{"compound": "SrPtAuSn2", "space_group": "P4/nmm", "system": "(100) surface, 7.0 Å film", "method": "HSE06", "theoretical band gap [eV]": 0.00}
{"compound": "CuSn2GaO4", "space_group": "C2/m", "system": "(100) surface, thickness t = 16.9 Å", "method": "HISS", "theoretical band gap [eV]": 2.22}
{"compound": "CsNiC2N2Br", "space_group": "I4/mmm", "method": "HSE06", "theoretical band gap [eV]": 2.76}
{"compound": "InNiO3", "space_group": "Pnma", "system": "(001) surface, thickness t = 7.6 Å", "method": "HSE06", "remark": "doubtful", "theoretical band gap [eV]": 0.98}
{"compound": "V2IrC", "system": "(11-20)-oriented film, around 7 Å in thickness, indices relative to the ordered structure's axes", "method": "HSE06", "theoretical band gap [eV]": 0.00}
{"compound": "Ti4V2Co5Ir", "space_group": "Cm", "method": "PBEsol", "theoretical band gap [eV]": 0.00}
{"compound": "Sr2MgAg", "space_group": "P4/mmm", "method": "r2SCAN", "theoretical band gap [eV]": 0.00}
{"compound": "Fe2Se2S", "space_group": "C2", "method": "PBEsol", "theoretical band gap [eV]": 0.00}